Calculated properties

| Formula | Functional | Remark | Activation barrier from the adsorbed reactant [eV] | Energy of the transition state relative to the gas-phase reactant [eV] |
|---|---|---|---|---|
| loss of one F atom from adsorbed SiF2(CH3)2 to the W(110) surface, leaving SiF(CH3)2* and F* | rev-vdW-DF2 | this method missed its lab check; DFT didn't follow the whole path | 0.33 | -0.10 |